DFT results

HSE06 run on In3GaAl2N6 in #5, cadmium dopant on an aluminum site, sublattice concentration 1/8 (remark: doubtful: a missing or small moment may come from starting with too little spin, or none) finished: theoretical widest band gap in the vicinity of the Fermi level = 1.695 eV, theoretical energy gap between occupied and unoccupied states = 0.000 eV